We ran SevenNet-0 (machine-learned potential) on Mg₂ZrSiO₆ (R3) and found that its formation energy from the elements is -2.84 eV atom⁻¹. We ran r2SCAN on cubic perovskite YAlO₃ and found that its formation energy from the elements is -3.59 eV atom⁻¹. Measurements on YAlO3 (perovskite, Pnma) find a formation enthalpy of -1813.4 kJ/mol (298 K).